Q: What does r2SCAN give for a Ga atom (bonded to 4 O; 2.64 Å from the defect) at interstitial H (charge +1; as a hydroxyl; nearest metals Ga at 2.4 Å, Ga at 2.5 Å, Ga at 2.5 Å, Ga at 2.6 Å and Zn at 2.8 Å) in low-density a-InGaZnO4 (ρ = 5.24 g/cm³) (remark: such values missed their lab check; a learned potential made the glass)?
A: The C_Q (e²qQ/h) of ⁷¹Ga is -16.5 MHz and the electric-field-gradient (EFG) asymmetry η is 0.73.

Task: estimate the HSE06 on r²SCAN geometries result for a Ga atom (bonded to 4 O; 3.94 Å from the defect) at interstitial H (charge -1; as a hydroxyl; nearest metals Zn at 2.2 Å, Ga at 2.5 Å, Ga at 2.7 Å, In at 2.8 Å and Ga at 3.0 Å) in a-InGaZnO (In:Ga:Zn = 1:3:2) (remark: such values missed their lab check; a learned potential made the glass; it may ionize in a larger cell; metals trap two of the electrons, and in HSE06 such forms are almost never as stable as charge +1; includes a lasting rearrangement of the glass).
Answer: C_Q (e²qQ/h) of ⁷¹Ga -12.5 MHz

Q: What does r2SCAN give for a Ga atom (bonded to 4 O at 1.81 to 1.87 Å) in a-InGaZnO (In:Ga:Zn = 2:1:1) (pristine, quenched model 6) (remark: such values missed their lab check; a learned potential made the glass; the sign means little, as η is near 1)?
A: The C_Q (e²qQ/h) of ⁷¹Ga is -12.4 MHz and the electric-field-gradient (EFG) asymmetry η is 0.97.

Task: estimate the HSE06 on r²SCAN geometries result for a Ga atom (bonded to 4 O; 3.69 Å from the defect) at an O vacancy holding one H (charge +1; as H on metal; the missing O was bonded to 3 Ga; nearest metals Ga at 1.8 Å, Ga at 2.0 Å, Ga at 2.3 Å, Ga at 3.1 Å and Ga at 3.2 Å) in Ga2O3 with an amorphous structure (remark: such values missed their lab check; a learned potential made the glass).
Answer: C_Q (e²qQ/h) of ⁷¹Ga -17.1 MHz